DFT results

| crystal | system | method | remark | result |
|---|---|---|---|---|
| 5-layer stack of WSe2 in AbA BcB CaC AcA BaB stacking | bottom-up stacking notation, uppercase anions | rev-vdW-DF2 with spin-orbit coupling | not checked against measurements | theoretical VBM–CBM gap 0.91 eV |
| GaN (wurtzite), Y content 33.3% of cation sites | (0001) film, in-plane biaxial strain -3%, a single quasi-random Ga32Y16N48 configuration | DFT (LDA) | the same calculation in HSE06 missed its lab check | theoretical VBM–CBM gap (counting any defect levels) 2.02 eV |
| ilmenite-type NdLuO3 | stress-free, space group R-3 | HSE06 on r²SCAN+rVV10 geometries | not checked against measurements; the ilmenite-type cell's phonons weren't tested; 4f levels left out | theoretical VBM–CBM gap 5.54 eV |
| t-phase HfO2 (P42/nmc) doped with 12.5% Sc (cation-site basis) and 6.25% F (anion-site basis) | fully relaxed, single Hf28Sc4O60F4 SQS | DFT-PBEsol | not checked against measurements; the tetragonal cell is distorted, and is tetragonal only on average | theoretical VBM–CBM gap (counting any defect levels) 4.36 eV |